unsupported 5-cation-layer ZrO2 (101) slab cleaved from the tetragonal P42/nmc phase, clean slab, indexed to a 3.6 × 3.6 × 5.2 Å bulk cell | r2SCAN+rVV10 (remark: not checked against measurements) | mean bond length in cation plane 1 from each surface, averaged over both sides 2.160 Å | mean bond length in cation plane 2 from each surface, averaged over both sides 2.162 Å | mean bond length in cation plane 3 from each surface, averaged over both sides 2.164 Å
substrate-free HfO2 film 8 cation layers thick, cut parallel to the (110) plane of the monoclinic P21/c crystal, each surface carrying 1 added H2O per 38 Å² | r2SCAN+rVV10 (remark: not checked against measurements) | mean bond length in cation plane 1 from each surface, averaged over both sides 2.082 Å | mean bond length in cation plane 2 from each surface, averaged over both sides 2.126 Å | mean bond length in cation plane 3 from each surface, averaged over both sides 2.119 Å | mean bond length in cation plane 4 from each surface, averaged over both sides 2.124 Å